First-principles data

conversion of one W(CH$_{3}$)$_{6}$(g) with 3 CH$_{3}$CH$_{2}$OH(g) to W(s), releasing 3 CH$_{3}$CHO(g) and 6 CH$_{4}$(g) | r²SCAN+rVV10//rev-vdW-DF2 (remark: this method missed its lab check, putting depositions too far uphill) | ΔE$_{el}$ for the reaction -4.41 eV | ΔG$_{rxn}$ (200 °C, each gas at 1 bar) -7.98 eV | ΔG$_{rxn}$ (300 °C, each gas at 1 bar) -8.64 eV | ΔG$_{rxn}$ (400 °C, each gas at 1 bar) -9.29 eV
reaction 1/2 [CoCl2]2(g) + 3 SiH3CH3(g) → CoSi2(s) + SiCl2(g) + 9/2 H2(g) + 3 CH3(g) | r²SCAN+rVV10//rev-vdW-DF2 (remark: this method missed its lab check, putting depositions too far uphill) | ΔE$_{el}$ for the reaction 4.52 eV | ΔG$_{rxn}$ (200 °C, each gas at 1 bar) 1.20 eV | ΔG$_{rxn}$ (300 °C, each gas at 1 bar) 0.61 eV | ΔG$_{rxn}$ (400 °C, each gas at 1 bar) 0.02 eV
reaction Ru(Me-amd)2(CO)2(g) + 3/2 SiH4(g) → Ru(s) + 3/2 SiH3N(C(CH3)(NCH3))(CH3)(g) + 1/2 C2H6(g) + CH2NH(g) + 2 CO(g), Me-amd: N,N'-dimethylacetamidinate | rev-vdW-DF2 (remark: this method missed its lab check, putting depositions too far uphill) | ΔE$_{el}$ for the reaction 1.52 eV | ΔG$_{rxn}$ (200 °C, each gas at 1 bar) -0.42 eV | ΔG$_{rxn}$ (300 °C, each gas at 1 bar) -0.81 eV | ΔG$_{rxn}$ (400 °C, each gas at 1 bar) -1.20 eV
reaction Cu(P(CH3)3)Cp(g) + 1/6 (CH3)3CNH2(g) → Cu(s) + CpH(g) + P(CH3)3(g) + 1/6 CH3CCH(g) + 1/6 HCN(g) | rev-vdW-DF2 (remark: this method missed its lab check, putting depositions too far uphill) | ΔE$_{el}$ for the reaction 0.55 eV | ΔG$_{rxn}$ (200 °C, each gas at 1 bar) -0.33 eV | ΔG$_{rxn}$ (300 °C, each gas at 1 bar) -0.49 eV | ΔG$_{rxn}$ (400 °C, each gas at 1 bar) -0.65 eV
reaction CoCp2(g) + 5/7 (CH3)3CNH2(g) → Co(s) + 15/7 CpH(g) + 5/7 CH3C(CH2)NH2(g) | r²SCAN+rVV10//rev-vdW-DF2 (remark: this method missed its lab check, putting depositions too far uphill) | ΔE$_{el}$ for the reaction 1.20 eV | ΔG$_{rxn}$ (200 °C, each gas at 1 bar) 0.22 eV | ΔG$_{rxn}$ (300 °C, each gas at 1 bar) 0.03 eV | ΔG$_{rxn}$ (400 °C, each gas at 1 bar) -0.15 eV
reaction 2 MoOCl4(g) + 3 SiH4(g) → Mo(s) + MoO2Cl2(g) + 3 SiCl2(g) + 6 H2(g) | rev-vdW-DF2 (remark: this method missed its lab check, putting depositions too far uphill) | ΔE$_{el}$ for the reaction 0.49 eV | ΔG$_{rxn}$ (200 °C, each gas at 1 bar) -3.05 eV | ΔG$_{rxn}$ (300 °C, each gas at 1 bar) -3.72 eV | ΔG$_{rxn}$ (400 °C, each gas at 1 bar) -4.40 eV